Calculated properties

At the DFT-PBEsol level, a free-standing 2D crystal of InBiTe3 (remark: doubtful) shows an ionization potential of 5.18 eV. According to SevenNet-0 (machine-learned potential), hexagonal Pd5Ca in No. 191 (-0.8% biaxial strain in the (0001) plane) has a lowest optical phonon at the zone centre (negative if imaginary) of -32.77 cm⁻¹.